First-principles data

A nickel interstitial defect in gallium(III) arsenide (GaAs) (net spin moment: 1 μB for charge +1, 0 μB for charge 0, metastable defect configuration for charge 0) was studied in HSE, where its E(+/0) - E_VBM equals 0.69 eV and its E_CBM - E(+/0) equals 0.66 eV.

Within r²SCAN, fluorine on the oxygen site neighboring a hydrogen interstitial defect in monoclinic hafnia (3-fold Hf-coordinated O site, mean distance 2.08 Å, total magnetic moment 0 μB for q = 0 and 1 μB for q = -1) (remark: one charge is never the lowest (negative U); one charge would lose its carrier to a band; this method missed its lab check) is found to have an E(0/−) - E_VBM of 4.77 eV and an E_CBM - E(0/−) of -0.19 eV.